Calculated properties

formula, symmetry, case, functional, remark, result
HI adsorbed on the Al-terminated θ-CuAl2(001) surface, -, -, rev-vdW-DF2, "some starts fell apart, so it may be short-lived", zero-point energy change on adsorption 0.02 eV; net Bader charge on the adsorbate -0.10 e; work function change on adsorption (one adsorbate per 1.46 nm²) -0.12 eV; highest harmonic wavenumber of the adsorbate 1931 cm-1
5-layer WSe2 with AbA CaC AbA CaC AbA stacking, -, "registry given bottom first, anions in caps", HSE06 on r²SCAN+rVV10 geometries, not checked against measurements, conduction band minimum relative to the vacuum above (at 0.56 of the way from Γ to K) -3.617 eV; share of the conduction band minimum on layer 1 from the bottom 8 %; share of the conduction band minimum on layer 2 from the bottom 27 %; share of the conduction band minimum on layer 3 from the bottom 29 %; share of the conduction band minimum on layer 4 from the bottom 27 %; share of the conduction band minimum on layer 5 from the bottom 8 %
the gas-phase dissociative electron attachment e⁻ + TiOCl2 → TiCl2 + O⁻, -, -, CCSD(T)//ωB97X-D3(BJ), not checked against measurements; some of this molecule's thresholds have a large triples correction, thermochemical threshold energy at 0 K 5.45 eV
Si dangling bond (three O back bonds) near the SiO2/Si(001) interface (model 2), -, "2.6 Å into the amorphous SiO2 from interface 1, total charge 0, reaction: Si• + H2 → Si-H + H", LC-ωPBE, one path at one site in one model; the products have a lower arrangement; the same calculation in HSE06 missed its lab check, reverse barrier 0.38 eV
(10-14) NiCl2, -, "ligand transfer Cl* + HCOOH → HCOO* + HCl, which hands HCOO to a top Ni atom (originally bonded to 5 Cl), 1.44 nm² supercell", transition-state theory on rev-vdW-DF2//r²SCAN+rVV10, r2SCAN+rVV10 missed its lab check on barriers; a lower path may exist; the products lie above the transition state, "log10 of the rate of crossing the barrier in s⁻¹ (from the gas at 1 Torr, per free site, 150 °C) -2.6; log10 of the rate of crossing the barrier in s⁻¹ (from the gas at 1 Torr, per free site, 250 °C) -1.9; log10 of the rate of crossing the barrier in s⁻¹ (from the gas at 1 Torr, per free site, 350 °C) -1.4; log10 of the rate constant of crossing the barrier in s⁻¹ (from the adsorbed state, 150 °C) 0.2; log10 of the rate constant of crossing the barrier in s⁻¹ (from the adsorbed state, 250 °C) 2.6; log10 of the rate constant of crossing the barrier in s⁻¹ (from the adsorbed state, 350 °C) 4.2"
gaseous ReO3(OH)⁺, -, "doublet, cation of: hydroxotrioxorhenium", ωB97X-D3(BJ), -, zero-point energy 0.597 eV; lowest harmonic wavenumber 177 cm-1; highest harmonic wavenumber 3759 cm-1
"bare Si(100), with buckled dimers (p(2×2))", -, "Mo atom (in Cl2MoO; bonded to O and 2 Cl, and to Si of the surface) of reacted MoOCl4 (split into Cl2MoO (on Si) and 2 × Cl (on Si)), coverage 0.85 per nm²", r²SCAN ΔSCF on r²SCAN+rVV10 geometries, "not checked against measurements; other products may be lower; less sure, as electrons probably drifted into a level that the hole pulls down; less sure for a transition metal in a compound", core-level Mo 3d5/2 binding-energy shift (relative to Mo bonded to O and 4 Cl in gaseous MoOCl4) -5.80 eV; final-state (screening) part of the Mo 3d5/2 shift (relative to Mo bonded to O and 4 Cl in gaseous MoOCl4) -2.77 eV
InGaZnO4 in a low-density amorphous state at 4.75 g/cm³, -, "O atom (bonded to 1 In, 1 Ga and 1 Zn; 3.74 Å from the defect) at interstitial H (charge +1; as a hydroxyl; nearest metals Ga at 2.4 Å, In at 2.7 Å, Zn at 2.9 Å, In at 2.9 Å and Zn at 3.2 Å)", r²SCAN, "not checked against measurements; a learned potential made the glass; without the cell's charged background, about 0.2 eV higher per unit of positive charge; with the core hole its sign may differ", initial-state O 1s binding-energy shift (relative to its element's mean in the defect-free film) 0.55 eV; initial-state O 1s binding-energy shift (relative to the same atom without the defect) 0.18 eV
gas-phase reaction MoF6 + cyclo[CH2SiH2CH2SiH2] → Mo(CH2SiH2CH2SiH2F)F5, -, second reactant: a molecular model of a carbosilane ring of two Si; surface modeled: a low-k organosilicate, r²SCAN-D4//ωB97X-D3(BJ), not checked against measurements, "activation enthalpy at 298 K (from separated reactants, singlet path) 123.8 kJ/mol"
product complex of the gas-phase abstraction MoH2Cp2 + Cl → MoHCp2 + HCl, -, in the doublet electronic state, ωB97X-D3(BJ), -, Mo-H distance (bond that the reaction breaks) 2.59 Å; Mo-H Mayer bond order (bond that the reaction breaks) 0.07; Cl-H distance (bond that the reaction forms) 1.32 Å; Cl-H Mayer bond order (bond that the reaction forms) 0.88
TiN, Fm-3m, "freestanding 0.79-nm-diameter nanowire oriented along the [111] direction, 38-atom Ti19N19 repeat unit, axial transport at 300 K", PBEsol on rescaled r²SCAN geometries, not checked against measurements; the k-mesh may miscount a channel, ballistic conductance (Fermi level shifted by -0.2 eV) 1.49 G₀; ballistic conductance (Fermi level shifted by -0.1 eV) 1.10 G₀; ballistic conductance (Fermi level shifted by +0.1 eV) 2.88 G₀; ballistic conductance (Fermi level shifted by +0.2 eV) 2.09 G₀
gaseous HfBr, -, name: hafnium monobromide, ωB97X-D3(BJ), -, zero-point energy 0.016 eV; harmonic wavenumber 263 cm-1
β-Si3N4(0001) slab with coverages of 6.0 nm⁻² for Si-H and 6.0 nm⁻² for NH, -, "(dimethylamino)trimethylsilane adsorbed, surface cell area 1.50 nm²", transition-state theory on HSE06-D3(BJ)//r²SCAN+rVV10, not checked against measurements, log10 of the rate constant of molecular desorption in s⁻¹ (150 °C) 10.7; log10 of the rate constant of molecular desorption in s⁻¹ (250 °C) 12.0; log10 of the rate constant of molecular desorption in s⁻¹ (350 °C) 12.9
"SiMe2Cl2 adsorbed on Ru(0001), with a quarter layer of O in hcp hollows (2×2)", -, "coverage 0.99 per nm², reacted: split into SiC2H6Cl (on O and Ru) and Cl (on Ru), 1 Si-Cl bond opened", r²SCAN+rVV10, not checked against measurements; other products may be lower, reactive adsorption energy from the gas (negative if exothermic) -2.26 eV
reaction Rh(C2H4)2(acac)* + O* → Rh(C2H4)2* + CH3C(O)2CHC(CH3)O* on Rh(211), -, acac: acetylacetonate, RPBE//rev-vdW-DF2, "only an estimate, as no saddle converged", activation barrier from the separately adsorbed reactants 1.07 eV
the reaction SiH3N(C(CH3)(NCH3))(CH3)* → Me-amd* + SiH3* on Co/Si-terminated CoSi(100), -, "Me-amd: N,N'-dimethylacetamidinate", rev-vdW-DF2, "this method missed its lab check; it probably has a faster way to split; only an estimate, as no saddle converged", activation barrier from the adsorbed reactant 0.13 eV; energy of the transition state relative to the gas-phase reactant -2.60 eV
"clean NiSi(010) (Pnma setting, b the shortest axis)", -, "surface Ni atom (bonded to H and 4 Si; 0.1 Å above the adsorbate-free surface's top heavy atom) beside reacted SiH2I2 (split into SiH2 (on Ni and Si), I (on Ni) and I (on Si)), θ = 0.89 nm⁻²", r²SCAN ΔSCF on r²SCAN+rVV10 geometries, "its lab check passed, but had no case like this; the thin slab distorts; the surface is metastable, as it has a lower form; other products may be lower", core-level Ni 2p3/2 binding-energy shift (relative to the substrate's own line) -0.75 eV; initial-state part of the Ni 2p3/2 shift (relative to the substrate's own line) -0.72 eV; final-state (screening) part of the Ni 2p3/2 shift (relative to the substrate's own line) -0.03 eV
SiC, P63mc, "silicon recoil atom, one simulation of a 51.4 eV primary knock-on atom with 4 bonds to C on one of the crystallographically distinct 4H sites, supercell of 192 atoms at 0 K, launched in the [0.83 -1 0.17 -0.06] direction, 51° from head-on to a bonded atom, along a line missing the carbon atom 3.6 Å ahead by 0.6 Å", HSE06 on r²SCAN geometries, not checked against measurements, energy stored in the relaxed damage 10.58 eV
Zr3Cu2Zn, Fd-3m, r2SCAN structure, LAK, -, mean Fermi velocity 2.00 ×10⁵ m/s
one lithium atom on free-standing monolayer 1H-WS2 with a vacancy of one tungsten and three of its sulfur neighbours (cut from the upper face), -, -, rev-vdW-DF2 on r²SCAN+rVV10 geometries, the same calculation in r2SCAN+rVV10 missed its lab check, "binding energy (at its deepest site, against the free atom, positive if bound) 2.63 eV; energy relative to the free atom (at the transition state for passing through) -2.33 eV; energy relative to an adatom on the pristine sheet (at its deepest site) -1.34 eV; energy relative to an adatom on the pristine sheet (at the transition state for passing through) -1.04 eV"
gas-phase dissociative electron attachment e⁻ + 4-MeOC6H4NH2 → C6H6N (SMILES Nc1cc[c]cc1) + OCH3⁻, -, parent molecule: 4-methoxyaniline, B2GP-PLYP-D3(BJ)//ωB97X-D3(BJ), not checked against measurements, thermochemical threshold energy at 0 K 2.80 eV
interstitial O in amorphous In-Ga-Zn-O with an In:Ga:Zn atomic ratio of 1:4:1, -, "charge -2, as an oxide ion, with O bonded to Ga at 1.91 Å, Ga at 1.91 Å, Zn at 2.05 Å, Ga at 2.06 Å", r²SCAN, a learned potential made the glass, "highest harmonic wavenumber of the defect's atoms, with the host held 649 cm-1; Bader charge of that O -1.34 e"
"one Ag atom on free-standing monolayer h-BN with a single B vacancy, at 6% biaxial tension", -, -, rev-vdW-DF2 on r²SCAN+rVV10 geometries, not checked against measurements; leaving the opening costs more, barrier to pass through the sheet from where it lands 0.68 eV
fluorine substituting for oxygen in amorphous indium gallium zinc oxide (In:Ga:Zn = 1:1:4), -, "O site whose first shell was Zn at 1.94, 1.99, 2.01 and 2.02 Å, electron chemical potential at the CBM, atomic chemical potentials set by ½F2 and ½O2", HSE06 (relaxed in HSE06), a learned potential made the glass; not checked against measurements; one site in one model; may include the glass's own relaxation, formation energy (charge +1) -0.78 eV
SiHN(CH3)2* on Mo(110), -, -, rev-vdW-DF2, this method missed its lab check, "formation energy (against CH4(g), NH3(g), SiH4(g) and H2(g)) -0.59 eV"
sublimation 1/2 Al2(C6H14NO)2(Me)4(s) → AlC8H20NO(g) (C6H14NO has SMILES CNCC(C)(C)C[O-]), -, "molecular crystal, space group P21/c, Z = 2 in the primitive cell", rev-vdW-DF2, this method missed its lab check on differences between like compounds; this functional's sublimation energies depend on the pseudopotentials, static sublimation energy (no vibrations) 131.3 kJ/mol; sublimation enthalpy at 298 K (estimated as the static energy minus 2RT) 126.4 kJ/mol
gaseous Co(tmeda)Cl2, -, tmeda: tetramethylethylenediamine, PBE0-D3(BJ), -, Co-N distance (centre to ligand) 2.128 Å; Co-Cl distance (centre to ligand) 2.201 Å; intrinsic atomic orbital charge on the central Co 1.18 e; Bader charge on the central Co 1.18 e
a-InGaZnO (In:Ga:Zn = 1:3:6), -, "Ga atom (with a share of the trapped electrons; neighbours O at 1.84, 1.86 and 1.89 Å; nearest metal Ga at 2.74 Å; 1.43 Å from the defect) at an O vacancy (charge 0; the missing O was bonded to 2 Ga and 2 Zn; nearest metals Ga at 1.4 Å, Ga at 1.6 Å, Zn at 2.1 Å, Zn at 2.5 Å and Zn at 3.3 Å)", r²SCAN ΔSCF, not checked against measurements; a learned potential made the glass, core-level Ga 2p binding-energy shift (relative to its element's mean in the defect-free film) -0.65 eV
monoclinic HfO2, P21/c, "Ni on Hf's site, charge -1, spin 1/2, about C1 symmetry, nucleus: O with 3 Hf at 2.09 to 2.20 Å and 1 Ni at 2.16 Å, 2.16 Å from the atom with the most spin", r²SCAN on HSE06 geometries, the ground state is unsure, quadrupole coupling eQVzz/h of ¹⁷O -1.75 MHz; net spin on the atom (in its Voronoi cell) 0.066 electrons
reaction CCCCC* → CCC* + C2* on Si-terminated MnP-type RhSi(011) (axes b < a < c), -, -, RPBE//rev-vdW-DF2, not checked against measurements, reaction energy (each species adsorbed separately) 0.84 eV
amorphous In-Ga-Zn oxide (In:Ga:Zn = 1:1:2), -, "In atom (bonded to 6 O; 2.70 Å from the defect) at interstitial H (charge -1; as a hydroxyl; nearest metals Ga at 2.5 Å, In at 2.7 Å, Ga at 2.8 Å, In at 3.0 Å and Zn at 3.1 Å)", r²SCAN, "such values missed their lab check, which had only other elements; a learned potential made the glass; the structure isn't a minimum in HSE06; metals trap two of the electrons, and in HSE06 such forms are almost never as stable as charge +1; includes a lasting rearrangement of the glass", quadrupole coupling C_Q of ¹¹⁵In 176 MHz; field-gradient asymmetry η 0.45
the gas-phase dissociation RhBr(CO)2⁺ → RhBr(CO)⁺ + CO, -, -, ωB97M-V//ωB97X-D3(BJ), not checked against measurements, dissociation energy at 0 K 1.53 eV